{"compound": "NbFe₂Co₈", "space_group": "C2/m, no. 12", "system": "+5.4% shear strain between [010] and [100]", "method": "BEEF-vdW", "electronic density of states near the Fermi level (within about 0.4 eV) [states/eV per atom]": 1.092, "spin polarization around the Fermi energy [%]": -42.94, "largest atomic spin magnetic moment [μ_B]": 2.462}
{"compound": "BaSr2RuSb2O6", "space_group": "P3m1", "system": "+3% biaxial strain in the (0001) plane", "method": "DFT-PBEsol", "calculated band gap [eV]": 0.00}
{"compound": "Ag₂CdSiSTe₃", "space_group": "P1, no. 1", "system": "P1 order with 50% unlike pairs", "method": "DFT-PBEsol", "remark": "doubtful: the gap is so narrow that the bands may be inverted", "direction-averaged hole mass mh (harmonic mean) [m0]": 0.322}
{"compound": "CoGa2S4", "space_group": "P-3m1", "method": "r2SCAN+rVV10", "enthalpy of formation [eV atom⁻¹]": -0.77}
{"compound": "Au3AgSn3", "space_group": "Cm", "system": "-0.5% biaxial strain in the (100) plane", "method": "SevenNet-l3i5 (machine-learned potential)", "total energy per atom referenced to zero strain [meV atom⁻¹]": 0.145, "average of the two in-plane principal stresses (tension taken as positive) [GPa]": -0.197}
{"compound": "C₁₆H₁₁BrO", "space_group": "P2₁/c, no. 14", "system": "at 3 GPa", "method": "rev-vdW-DF2", "remark": "doubtful", "me* [m0]": 5.40}
{"compound": "Cd₃Hg₃SSe₅", "space_group": "P3m1, no. 156", "method": "Stillinger-Weber (force field)", "remark": "without LO-TO splitting", "ω_max(Γ) [1/cm]": 339}
{"compound": "Y₂Ti₂Rh₃", "space_group": "R3̄m, no. 166", "method": "DFT (r2SCAN)", "electronic density of states near the Fermi level (within about 0.2 eV) [states/eV per atom]": 0.576}